First-principles data

We ran HSE06 on a tetragonal Ti₃Ru₂Cu(110) slab (P4/mmm, #123) (8.6 Å thin film) (remark: doubtful: it includes the strain energy of another functional's geometry) and found that its surface energy per unit area is 2.41 J m-2.
When a monoclinic Co₂Pt₂Ni₅(100) slab (C2/m, #12) (10.2 Å thin film) is calculated with r2SCAN, the E_vac − EF is 4.46 eV.
We ran r2SCAN on orthorhombic GaAlNAs (Pmn2₁, #31) and found that its density of states N(E) averaged over approximately EF ± 0.2 eV is 0.045 states/eV per atom.
When a hexagonal VPt₃(0001) slab (P6₃/mmc, #194) (4.5 Å thin film) is calculated with CHGNet 0.3.0 (machine-learned potential), the surface energy per unit area is 0.96 J m-2.
We ran r2SCAN on a (10-10) film of MoVC2 (about 10 Å thick) and found that its E_vac − EF is 4.55 eV.
When a hexagonal ordered Zr₀.₅Ti₀.₅B₂(11-20) slab (P6/mmm, #191) (7.7 Å thin film) is calculated with HSE12s, the E_vac − EF is 4.25 eV.
When the (100) surface of CsSrCl3 (P4/mbm) (7.8 Å film) is calculated with r²SCAN+D3(BJ), the calculated Eg^dir is 5.654 eV.
When an arsenic atom occupying a tellurium lattice site (As(Te)) (next to 3 Cd and 1 Mg) in trigonal Mg₃Cd₃S₄Te₂ (P3m1, #156) (1 in every 8 substituted) is calculated with HSE06 (remark: doubtful), the calculated largest eigenvalue gap in the neighborhood of the Fermi level is 0.683 eV, the total spin moment per cell is 0.000 μ_B and the maximum local spin moment is 0.000 μ_B.
We ran MACE-MPA-0 (machine-learned potential) on a neutral nickel monovacancy (V(Ni)) (next to 3 Ag and 8 In) in trigonal PdNi₂Ag₃In₉ (P3m1, #156) (45-atom supercell, elemental reference states) and found that its formation enthalpy is 0.40 eV.
When As substituting for P (next to 6 Hf and 3 Os) in HfOsP (P31m) (1 in 9) is calculated with r2SCAN, the a is 6.407 Å, the unit cell dimension c is 3.832 Å, the average of the 9 shortest interatomic distances from the doping site is 2.682 Å and the atomic volume change ΔΩ/Ω0 is 0.884 %.
We ran PBEsol on a neutral titanium monovacancy (V(Ti)) (15-fold site) in tetragonal Ti₁₀PtSb₅ (I422, #97) (32-atom host supercell) and found that its density of states N(E) averaged over approximately EF ± 0.4 eV is 1.002 states/eV per atom.
When a tetragonal Ni₃CuAl₂(101) slab (P4/mmm, #123) (8.2 Å thin film) is calculated with v2-sregTM, the E_vac − EF is 4.30 eV.
We ran LDA on rhombohedral CuGaSnSiO₆ (R3, #146) and found that its calculated energy gap is 0.00 eV.
When an arsenic atom occupying an oxygen lattice site (As(O)) (site 1 of 3) in orthorhombic Ta₂O₅ (Pmmn, #59) (2.5% As-doped) is calculated with HSE06, the calculated largest eigenvalue gap in the neighborhood of the Fermi level is 1.723 eV, the calculated E_gap (HOMO-LUMO) is 1.723 eV, the total spin moment per cell is 1 μ_B and the maximum local spin moment is 0.422 μ_B. In experiments on Ta2O5 (phase not stated), the band gap is 4.0 eV (n-type).
We ran MACE-MPA-0 (machine-learned potential) on a neutral sulfur monovacancy (V(S)) in hexagonal TiMoS₂Te₂ (P-6m2, #187) (24-atom supercell, elemental reference states) (remark: doubtful: it includes the strain energy of another functional's geometry) and found that its formation enthalpy is 1.50 eV.
When a platinum atom occupying a cobalt lattice site (Pt(Co)) (site 5 of 5) in trigonal Fe₂Co₅Ni₃ (P3m1, #156) (20% Pt-doped) is calculated with PBEsol, the a is 2.530 Å, the unit cell dimension c is 20.23 Å, the average of the 12 shortest interatomic distances from the doping site is 2.590 Å and the atomic volume change ΔΩ/Ω0 is 7.217 %.
When triclinic ordered CsLiSe₀.₅S₀.₅ (P-1, #2) is calculated with PBEsol (remark: doubtful: it relaxed to a cell whose proportions differ from the given one's by over 8%), the heat of formation is -1.03 eV per atom.
We ran B3PW91 on cubic Rb₂ZrBr₆ (Fm-3m, #225) and found that its calculated energy gap is 4.29 eV.
We ran OFR2 on a tetragonal CoNi₄Si₁₀(100) slab (I4/m, #87) (8.5 Å thin film) and found that its density of states N(E) averaged over approximately EF ± 0.2 eV is 0.336 states/eV per atom.
When monoclinic ordered SnZnTe₁.₇₅Se₀.₂₅ (Cm, #8) is calculated with rev-vdW-DF2, the density is 5.747 g/cm³, the mean nearest-neighbour (NN) spacing is 2.812 Å, the a is 8.923 Å, the length of lattice vector b is 8.779 Å, the unit cell dimension c is 12.61 Å and the angle between the a and c axes of the conventional cell is 90.06 degrees.
We ran r²SCAN+rVV10 on a tetragonal Sc₂Ti₂Sn₂N(001) slab (I4/mmm, #139) (7.4 Å thin film) (remark: doubtful: it includes the strain energy of another functional's geometry) and found that its surface energy per unit area is 0.88 J m-2.
When tetragonal Ta₂NbW₅ (I4/mmm, #139) is calculated with r2SCAN, the cell volume per atom is 16.5 A^3/atom.
When a neutral francium monovacancy (V(Fr)) in hexagonal FrPbCO₃F (P-6m2, #187) (28-atom host supercell) is calculated with r²SCAN+rVV10 (remark: doubtful), the total spin moment per cell is 0.034 μ_B and the maximum local spin moment is 0.004 μ_B.
We ran PET-OMAD-S (machine-learned potential) on a monoclinic La₆GeSe₅(010) slab (C2/m, #12) (12.8 Å thin film) and found that its surface energy per unit area is 0.69 J m-2.
We ran vdW-DF3-opt2 on a neutral niobium monovacancy (V(Nb)) in tetragonal NbAlC (P4/nmm, #129) (48-atom supercell, elemental reference states) (remark: doubtful: it includes the strain energy of another functional's geometry) and found that its formation enthalpy is 3.48 eV.
We ran rev-vdW-DF2 on orthorhombic MgSn₃Zn₂O₆ (Pmm2, #25) and found that its calculated largest eigenvalue gap in the neighborhood of the Fermi level is 0.748 eV and its calculated E_gap (HOMO-LUMO) is 0.748 eV.
When an yttrium atom occupying a gadolinium lattice site (Y(Gd)) in trigonal MgGdAg (P31m, #157) (1 in every 9 substituted) is calculated with PBEsol (remark: not the ground state), the density of states N(E) averaged over approximately EF ± 0.4 eV is 1.496 states/eV per atom, the spin polarisation near the Fermi level is -40.53 %, the total spin moment per cell is 58.55 μ_B and the maximum local spin moment is 7.071 μ_B.
We ran PET-MAD-S 1.6 (machine-learned potential) on a tin atom occupying a magnesium lattice site (Sn(Mg)) (next to 2 Ag, 1 Au, 5 La and 4 Mg) in orthorhombic Mg₄La₂AuAg (Amm2, #38) (1 in every 16 substituted) and found that its ΔE_sub is -0.86 eV.
When a (010)-oriented film of CdNiF₄ (thickness ≈ 10 Å, indexed as {110} in the underlying tetragonal cell, Cl substituted for the outermost F) is calculated with HSE06, the ionization potential (IP) is 7.32 eV.
We ran HSE06 on a NaCl-type RaO(110) slab (4.0 Å thin film) and found that its electron affinity χ is 1.07 eV.
We ran r2SCAN on a neutral molybdenum monovacancy (V(Mo)) (site 2 of 2) in hexagonal MoN (P6₃/mmc, #194) (32-atom host supercell, N-rich regime) and found that its formation enthalpy is -1.04 eV.
When a nanosheet of monoclinic AsP (C2/m, #12) (layer number N = 1) is calculated with mBEEF (remark: doubtful: it includes the strain energy of another functional's geometry), the heat of formation is 0.02 eV per atom.